Computed values

CaO2 (Immm)
functional: DFT-r2SCAN
rms displacement of Ca along the a axis at 298 K: 0.083 Å
RMS atomic displacement (Ca, b axis, 298 K): 0.090 Å
298 K rms displacement ⟨u_c²⟩^(1/2) of calcium atoms: 0.071 Å
rms displacement of O along the a axis at 298 K: 0.102 Å
RMS atomic displacement (O, b axis, 298 K): 0.097 Å
298 K rms displacement ⟨u_c²⟩^(1/2) of oxygen atoms: 0.086 Å

Sr-celsian (strontium aluminosilicate) (C2/c)
functional: DFT-r2SCAN
rms displacement of Sr along the a axis at 298 K: 0.110 Å
RMS atomic displacement (Sr, b axis, 298 K): 0.128 Å
298 K rms displacement ⟨u_c²⟩^(1/2) of strontium atoms: 0.089 Å
rms displacement of Al along the a axis at 298 K: 0.077 Å
RMS atomic displacement (Al, b axis, 298 K): 0.084 Å
298 K rms displacement ⟨u_c²⟩^(1/2) of aluminum atoms: 0.079 Å

Ni2PdTiO6 (R3)
functional: r²SCAN+U
298 K rms displacement ⟨u_c²⟩^(1/2) of nickel atoms: 0.066 Å
r.m.s. amplitude of thermal vibration of Ni transverse to the c-axis at T = 298 K: 0.063 Å
298 K rms displacement ⟨u_c²⟩^(1/2) of palladium atoms: 0.049 Å
r.m.s. amplitude of thermal vibration of Pd transverse to the c-axis at T = 298 K: 0.048 Å
298 K rms displacement ⟨u_c²⟩^(1/2) of titanium atoms: 0.060 Å
r.m.s. amplitude of thermal vibration of Ti transverse to the c-axis at T = 298 K: 0.062 Å

ErBO3 (C2/c)
functional: DFT-r2SCAN
rms displacement of Er along the a axis at 298 K: 0.060 Å
RMS atomic displacement (Er, b axis, 298 K): 0.061 Å
298 K rms displacement ⟨u_c²⟩^(1/2) of erbium atoms: 0.057 Å
rms displacement of B along the a axis at 298 K: 0.063 Å
RMS atomic displacement (B, b axis, 298 K): 0.063 Å
298 K rms displacement ⟨u_c²⟩^(1/2) of boron atoms: 0.059 Å

CaMnTi(PO4)3 (Cc)
functional: r²SCAN+U
rms displacement of Ti along the a axis at 298 K: 0.071 Å
RMS atomic displacement (Ti, b axis, 298 K): 0.071 Å
298 K rms displacement ⟨u_c²⟩^(1/2) of titanium atoms: 0.066 Å
rms displacement of P along the a axis at 298 K: 0.068 Å
RMS atomic displacement (P, b axis, 298 K): 0.068 Å
298 K rms displacement ⟨u_c²⟩^(1/2) of phosphorus atoms: 0.071 Å

Zn2HfO4 (C2/m)
functional: DFT-r2SCAN
rms displacement of O along the a axis at 298 K: 0.086 Å
RMS atomic displacement (O, b axis, 298 K): 0.076 Å
298 K rms displacement ⟨u_c²⟩^(1/2) of oxygen atoms: 0.084 Å

DyCr4Al8 (I4/mmm)
functional: DFT-r2SCAN
298 K rms displacement ⟨u_c²⟩^(1/2) of dysprosium atoms: 0.075 Å
r.m.s. amplitude of thermal vibration of Dy transverse to the c-axis at T = 298 K: 0.074 Å
298 K rms displacement ⟨u_c²⟩^(1/2) of chromium atoms: 0.066 Å
r.m.s. amplitude of thermal vibration of Cr transverse to the c-axis at T = 298 K: 0.066 Å
298 K rms displacement ⟨u_c²⟩^(1/2) of aluminum atoms: 0.082 Å
r.m.s. amplitude of thermal vibration of Al transverse to the c-axis at T = 298 K: 0.076 Å

AlVMoO7 (Pnma)
functional: DFT-r2SCAN
rms displacement of Mo along the a axis at 298 K: 0.063 Å
RMS atomic displacement (Mo, b axis, 298 K): 0.072 Å
298 K rms displacement ⟨u_c²⟩^(1/2) of molybdenum atoms: 0.074 Å
rms displacement of O along the a axis at 298 K: 0.114 Å
RMS atomic displacement (O, b axis, 298 K): 0.107 Å
298 K rms displacement ⟨u_c²⟩^(1/2) of oxygen atoms: 0.111 Å